Formula & Space group & Case & Theory & Remark & E_vac − E_F [eV] & experimental value \\
\hline
(1 1 0)-oriented Sc2ZnAl surface & Fm-3m, No. 225 & d_slab = 7.1 Å & BLYP & - & 3.01 & - \\
(11-20)-oriented Sc3InN4 surface & R-3m, No. 166 & d_slab = 4.8 Å & r²SCAN & - & 3.58 & - \\
(1 0 0)-oriented ZrTiN surface & Pmn2_1, No. 31 & d_slab = 6.3 Å & DFT-LDA & - & 3.34 & - \\
(1 0 0)-oriented PdNiGeSi surface & Pmn2_1, No. 31 & d_slab = 5.2 Å & GGA-PBEsol & - & 4.52 & - \\
(1 0 1)-oriented RhPb2 surface & I4/mcm, No. 140 & d_slab = 6.7 Å & r²SCAN & - & 4.00 & - \\
(1 1 0)-oriented rocksalt hafnium monocarbide surface & - & d_slab = 9.7 Å & GGA-PBE & - & 3.45 & HfC (Fm-3m): work function = 4 eV \\
Ge2BiSb3Te8 & Pm & sheet, 2 layers & DFT-LDA & doubtful & 5.18 & - \\
CuPbO2 & P4mm, No. 99 & nanosheet, 1-layer-thick film & rev-vdW-DF2 & doubtful & 5.51 & - \\
(1 1 0)-oriented FePt2Ni surface & P4/mmm, No. 123 & d_slab = 5.8 Å & GGA-PBE & - & 5.10 & - \\
CdNiO2 & P3m1 & (11-20) surface, 6.5 Å film & GGA-PBE & - & 4.29 & - \\
(0 0 1)-oriented CrB-type nickel monoboride surface & - & d_slab = 5.9 Å & r²SCAN & - & 5.25 & - \\
(0 0 1)-oriented Pt3Au surface & C2/c, No. 15 & d_slab = 9.1 Å & GGA-PBEsol & - & 5.72 & - \\
TaSnTe4 & P2/m, No. 10 & nanosheet, 1-layer-thick film & DFT-LDA & - & 5.35 & - \\
(1 0 0)-oriented Au3In surface & Pmmn, No. 59 & d_slab = 9.4 Å & GGA-PBEsol & - & 4.92 & - \\
ZrTiSnSe6 & - & neutral selenium vacancy defect (next to 1 Sn and 2 Zr) in a sheet, periodic cell with 27 atoms & GGA-PBEsol & - & 5.31 & - \\
Al2Cu & P-3m1 & (0001) surface, 18.7 Å film & optB88-vdW & - & 4.34 & - \\